Compound, Case, Theory, VBM depth below vacuum [eV]
(110) chalcopyrite copper gallium telluride surface, 8.6 Å thick layer, GGA-PBEsol, 4.82